Computed values

Formula & Space group & System & Functional & Remark & Result \\
\hline
Sn2ZrS6 & - & sheet, on the lattice of Sn2GeS6 & PBEsol & - & VBM depth below vacuum 6.57 eV \\
Pr6Fe16Ge7 & Fm-3m & - & PBE & - & ΔEf -0.17 eV per atom \\
TaIr3 & Pm-3m & on the lattice of HfIr3 & LDA & without LO-TO splitting & highest optical phonon frequency at Γ 172 cm⁻¹ \\
Y3In4N7 & C2/m & - & PET-OMat-S (machine-learned potential) & without LO-TO splitting & highest optical phonon frequency at Γ 542 cm⁻¹ \\